{"formula": "Nb2S2SeTe", "sg": "P3m1", "case": "P3m1 order with 27% unlike pairs", "xc": "PBE+D3(BJ)", "ΔE relative to the P3m1 ordered structure (23% unlike pairs) [meV per atom]": -3.918}